ordered Si0.5Ge0.375Sn0.125 (Pmm2), +3% isotropic strain within the (010) plane
functional: GFN1-xTB (tight binding)
strain energy: 17.76 meV atom⁻¹
⟨σ_∥⟩ (tension positive): 3.826 GPa